First-principles data

With a calculation of effective masses (r2SCAN on HSE06's structure, without spin-orbit coupling), we obtain for SnGeO3 (R-3) a smallest principal effective mass of holes of 0.34 mₑ, a highest hole effective mass in any crystal direction of 1.23 mₑ, an energy separation to the next band at the valence band maximum of 2.02 eV, a minimum energy separation to the next conduction band for states near the CBM of 0.51 eV, a closest approach in energy of the top valence band to the next lower band around the VBM of 1.82 eV and an abs(E$_c$↑ − E$_c$↓) of 0.00 eV. Calculations on GaAlN$_2$ (Pmm2) with a calculation of effective masses (r2SCAN on HSE06's structure, without spin-orbit coupling) yield a smallest principal effective mass of holes of 0.32 mₑ, a highest hole effective mass in any crystal direction of 41.94 mₑ, an energy separation to the next band at the valence band maximum of 0.46 eV, a minimum energy separation to the next conduction band for states near the CBM of 0.43 eV and a closest approach in energy of the top valence band to the next lower band around the VBM of 0.17 eV.